First-principles data

compound, case, functional, remark, solution energy (against a free Ga atom) [eV]
Ga interstitial in a-WO3, "net charge +3, Fermi energy at midgap, cell average over ground-state sites", DD-PBE0 on r2SCAN geometries, not checked against measurements; a learned potential made the glass; the glass settled further in some cells, -9.11